DFT results

According to HSE06, Cr_Si in c-Si (charge -1, spin 3/2, about C3v symmetry, nucleus: Si with 4 Si at 2.36 Å, 5.95 Å from the atom with the most spin, mean of 6 alike) (remark: the isotropic part lacks core polarization) has an isotropic ²⁹Si hyperfine coupling a of 4.02 MHz and an axial ²⁹Si hyperfine coupling b (A∥ = a + 2b) of 0.58 MHz.